Simulation summary

PBEsol predicts that KCd2AlS4 in I-42m has a volume of 24.1 Å3/atom.